DFT results

[PBE] CsLaS2 in R-3m, no. 166, +3% [0001]/[1-100] shear strain: mean distance to the nearest neighbour = 3.060 Å, shortest distance from La to its first shell of neighbours = 2.916 Å, longest distance from La to its first shell of neighbours = 2.936 Å
[r2SCAN] Nb2CSi in R-3m, at 10 GPa: density of states within about 0.2 eV of the Fermi level = 0.543 states/eV per atom, mean Fermi velocity = 4.578 10⁵ m/s